First-principles data

| Formula | Case | Method | Remark | Result |
|---|---|---|---|---|
| amorphous GaZnO_x (Ga/Zn = 1/1) | Ga atom (bonded to 4 O; 2.82 Å from the defect) at an O vacancy holding one H (charge +1; as H on metal; the missing O was bonded to 2 Ga and 1 Zn; nearest metals Ga at 1.8 Å, Zn at 2.0 Å, Ga at 2.8 Å, Ga at 3.5 Å and Ga at 3.6 Å) | r²SCAN | such values missed their lab check; a learned potential made the glass | NQCC C_Q for Ga-71 25.1 MHz; EFG tensor asymmetry 0.41 |
| amorphous InGaO_x (In/Ga = 1/5) | Ga atom (neighbours O at 1.81, 1.84 and 1.87 Å; H at 1.57 Å; nearest metal Ga at 2.94 Å; 1.57 Å from the defect) at interstitial H (charge -1; as H on metal; nearest metals Ga at 1.6 Å, Ga at 2.3 Å, Ga at 2.4 Å, Ga at 2.9 Å and In at 3.2 Å) | HSE06 on r2SCAN geometries | such values missed their lab check; a learned potential made the glass; usually not the lowest form at this charge | NQCC C_Q for Ga-71 -15.9 MHz; EFG tensor asymmetry 0.34 |
| amorphous Ga-Zn oxide (Ga:Zn = 5:1) | Ga atom (bonded to 4 O; 3.81 Å from the defect) at an O vacancy (charge 0; the missing O was bonded to 2 Ga and 1 Zn; nearest metals Ga at 1.6 Å, Ga at 1.6 Å, Zn at 2.3 Å, Ga at 2.9 Å and Ga at 3.2 Å) | LAK on r2SCAN geometries | such values missed their lab check; a learned potential made the glass | NQCC C_Q for Ga-71 25.0 MHz |
| amorphous InGaZnO_x (In/Ga/Zn molar ratio 1/4/1) | Ga atom (bonded to 5 O; 3.72 Å from the defect) at an O vacancy holding one H (charge +1; as H on metal; the missing O was bonded to 1 In, 1 Ga and 1 Zn; nearest metals Ga at 1.9 Å, In at 2.2 Å, Zn at 2.2 Å, Ga at 3.4 Å and Ga at 3.6 Å) | LAK on r2SCAN geometries | such values missed their lab check; a learned potential made the glass | NQCC C_Q for Ga-71 -8.0 MHz |
| amorphous GaZnO_x (Ga/Zn = 2/1) | Ga atom (bonded to 4 O; 2.46 Å from the defect) at interstitial H (charge -1; as a hydroxyl; nearest metals Ga at 2.5 Å, Zn at 2.5 Å, Zn at 2.5 Å, Zn at 2.6 Å and Ga at 2.7 Å) | r²SCAN | such values missed their lab check; a learned potential made the glass; metals trap two of the electrons; includes a lasting rearrangement of the glass; the sign means little, as η is near 1 | NQCC C_Q for Ga-71 -11.9 MHz; EFG tensor asymmetry 0.93 |
| amorphous InGaO_x (In/Ga = 1/2) | Ga atom (bonded to 4 O; 3.63 Å from the defect) at an O vacancy holding one H (charge -1; as H on metal; the missing O was bonded to 2 In and 1 Ga; nearest metals In at 1.9 Å, In at 1.9 Å, Ga at 1.9 Å, In at 3.3 Å and Ga at 3.5 Å) | r²SCAN | such values missed their lab check; a learned potential made the glass; metals trap two of the electrons, and in HSE06 such forms are almost never as stable as charge +1; the sign means little, as η is near 1 | NQCC C_Q for Ga-71 -8.1 MHz; EFG tensor asymmetry 0.91 |
| amorphous InGaZnO_x (In/Ga/Zn molar ratio 1/2/1) | Ga atom (bonded to 4 O; 2.46 Å from the defect) at interstitial H (charge -1; as a hydroxyl; nearest metals Ga at 2.5 Å, In at 2.7 Å, In at 3.0 Å, Ga at 3.1 Å and Zn at 3.1 Å) | HSE06 on r2SCAN geometries | such values missed their lab check; a learned potential made the glass; it may ionize in a larger cell; metals trap two of the electrons, and in HSE06 such forms are almost never as stable as charge +1 | NQCC C_Q for Ga-71 14.1 MHz |
| Ga2O3 (amorphous) | Ga atom (bonded to 5 O; 3.70 Å from the defect) at an O vacancy holding one H (charge +1; as H on metal; the missing O was bonded to 3 Ga; nearest metals Ga at 1.9 Å, Ga at 2.2 Å, Ga at 2.6 Å, Ga at 2.7 Å and Ga at 2.9 Å) | HSE06 on r2SCAN geometries | such values missed their lab check; a learned potential made the glass | NQCC C_Q for Ga-71 24.1 MHz |
| amorphous In-Ga-Zn oxide (In:Ga:Zn = 3:2:1) | Ga atom (bonded to 4 O; 3.31 Å from the defect) at an O vacancy holding one H (charge +1; as H on metal; the missing O was bonded to 2 In, 1 Ga and 1 Zn; nearest metals Ga at 1.9 Å, Zn at 2.1 Å, In at 2.3 Å, In at 2.7 Å and In at 3.2 Å) | r²SCAN | such values missed their lab check; a learned potential made the glass; the sign means little, as η is near 1 | NQCC C_Q for Ga-71 18.8 MHz; EFG tensor asymmetry 0.95 |
| amorphous InGaO_x (In/Ga = 1/1) | Ga atom (bonded to 5 O; 3.75 Å from the defect) at an O vacancy with one H 3.0 Å away (charge +1; as H on metal; the missing O was bonded to 2 In and 2 Ga; the metals nearest to the vacant site are In at 2.2 Å, Ga at 2.4 Å, Ga at 2.4 Å, In at 2.8 Å and Ga at 3.4 Å) | r²SCAN | such values missed their lab check; a learned potential made the glass | NQCC C_Q for Ga-71 12.9 MHz; EFG tensor asymmetry 0.38 |
| amorphous InGaZnO_x (In/Ga/Zn molar ratio 2/1/1) | Ga atom (bonded to 5 O; 2.96 Å from the defect) at interstitial H (charge -1; as H on metal; nearest metals Ga at 1.6 Å, In at 2.6 Å, Ga at 2.7 Å, Zn at 2.7 Å and Ga at 2.8 Å) | r²SCAN | such values missed their lab check; a learned potential made the glass; usually not the lowest form at this charge; the sign means little, as η is near 1 | NQCC C_Q for Ga-71 -9.1 MHz; EFG tensor asymmetry 0.98 |
| amorphous In-Ga-Zn oxide (In:Ga:Zn = 2:3:1) | Ga atom (with a share of the trapped electrons; neighbours O at 1.81, 1.91 and 1.95 Å; nearest metal In at 2.57 Å; 3.46 Å from the defect) at interstitial H (charge -1; as a hydroxyl; nearest metals Ga at 2.3 Å, Zn at 2.5 Å, Zn at 2.8 Å, Ga at 2.9 Å and In at 2.9 Å) | HSE06 on r2SCAN geometries | such values missed their lab check; a learned potential made the glass; it may ionize in a larger cell; metals trap two of the electrons, and in HSE06 such forms are almost never as stable as charge +1 | NQCC C_Q for Ga-71 -27.6 MHz; EFG tensor asymmetry 0.84 |